{"compound": "rhombohedral InAg5", "space_group": "R32, no. 155", "method": "DFT-LDA", "wavenumber of the lowest-lying optical phonon at the Brillouin zone centre (negative if imaginary) [cm⁻¹]": 72.28}
{"compound": "AlPO4", "space_group": "I-4", "method": "PET-OMAD-S (machine-learned potential)", "Hill shear modulus [GPa]": 22.24, "Young's modulus (Voigt–Reuss–Hill average) [GPa]": 48.03, "C11 [GPa]": 62.73, "C12 [GPa]": -25.91, "C13 [GPa]": 12.90, "C33 [GPa]": 57.47, "measured": "AlPO4 (α-quartz type, P3121): shear modulus = 33.02 GPa (298 K, Hill average from single-crystal constants, ultrasonic pulse)"}
{"compound": "tetragonal CuScOS", "space_group": "P4/nmm, no. 129", "system": "pressurized to 5 GPa", "method": "hybrid DFT (HSE06)", "calculated min. direct gap [eV]": 2.866}
{"compound": "orthorhombic AgPt3Mo4", "space_group": "Cmm2, no. 35", "method": "DFT (PBEsol)", "remark": "without LO-TO splitting", "highest optical phonon frequency at Γ [cm⁻¹]": 235}
{"compound": "SiGe2", "space_group": "C2221", "method": "GFN1-xTB (tight binding)", "mixing energy relative to Ge and Si in the P43212 structure [meV per atom]": -43.76}
{"compound": "InGa3AlN5", "space_group": "Imm2", "method": "DFT (PBEsol)", "remark": "doubtful", "static k value": 11.0}
{"compound": "CsKGa2Pb2", "space_group": "P4mm", "method": "AM05", "calculated band gap Eg [eV]": 0.00}
{"compound": "monoclinic Sn5S2Te3", "space_group": "Cm, no. 8", "system": "(001) plane strained biaxially by +2%, remaining dimensions unchanged", "method": "DFT (r2SCAN)", "remark": "without LO-TO splitting", "highest optical phonon frequency at Γ [cm⁻¹]": 226}
{"compound": "rhombohedral GaIn3S3Se3", "space_group": "R3, no. 146", "method": "DFT (r2SCAN)", "bulk modulus B [GPa]": 75}
{"compound": "triclinic I8Br3Cl", "space_group": "P1, no. 1", "method": "r2SCAN+D3(BJ)", "static k value": 17.2}
{"compound": "CaZrV2O8", "space_group": "I-4m2", "method": "hybrid DFT (HSE06)", "calculated min. direct gap [eV]": 3.994}
{"compound": "orthorhombic SnO2", "space_group": "Pbca, no. 61", "method": "DD-RSH-CAM", "calculated band gap Eg [eV]": 3.44, "measured": "SnO2 (P42/mnm): band gap = 3.6 eV (n-type)"}
{"compound": "monoclinic Zn2Be2TeS3", "space_group": "Cm, no. 8", "method": "DFT (r2SCAN)", "cell volume per atom [Å3/atom]": 18.8}
{"compound": "Ba4CoCuO6", "space_group": "C2/m", "method": "DFT (r2SCAN)", "a-axis lattice constant [angstrom]": 5.744, "length of lattice vector b [angstrom]": 12.80, "cell length c [angstrom]": 5.752, "calculated density [g/cc]": 6.094, "conventional unit-cell parameter β [degrees]": 98.23}
{"compound": "Zr2Co2NiIr", "space_group": "C2/m", "method": "DFT (r2SCAN)", "wavenumber of the lowest-lying optical phonon at the Brillouin zone centre (negative if imaginary) [cm⁻¹]": 54.03}
{"compound": "tetragonal Na4OBrI", "space_group": "I4mm, no. 107", "method": "MACE-MPA-0 (machine-learned potential)", "bulk modulus B [GPa]": 18}